formula, space group, case, theory, remark, result
the reaction HCO* → CH* + O* on Si-terminated tetragonal WSi2(112), -, -, optB88-vdW//rev-vdW-DF2, not checked against measurements; the surface itself rearranges, reaction energy (each species adsorbed separately) -1.43 eV
ZrHfO₄, "Pc, #7", "W substitutional on Hf neighboring a vacancy on the Zr sublattice, polar orthorhombic phase, alternating Hf/Zr (001) layers, charge state -2", r2SCAN meta-GGA, "such values missed their lab check, which had only other elements", initial-state Zr 3d binding-energy shift from the perfect crystal (one atom 3.1 Å from the defect's centre) -0.09 eV
N vacancy near the interface of SiO₂ on Si₃N₄, -, "0.7 Å deep in the a-Si₃N₄ layer measured from interface 1, bonded to 3 Si", HISS, one site in one model; the defect moves or rebonds away from this site; the same calculation in HSE06 missed its lab check, transition level above valence band of amorphous Si3N4 (+1/-1) 3.76 eV
bare Si(100) in the p(2×2) buckled-dimer reconstruction, -, "surface Si atom (bonded to 3 Si, and to N of the adsorbate; 0.3 Å below the adsorbate-free surface's top heavy atom) beside intact adsorbed trisilylamine, adsorption density 0.85 nm⁻²", r2SCAN on r2SCAN+rVV10 geometries, "at best metastable, as a reacted form is lower", "Bader charge of Si (ground state) 0.33 e; Bader charge of Si (with the core hole, counting its charge) -0.54 e"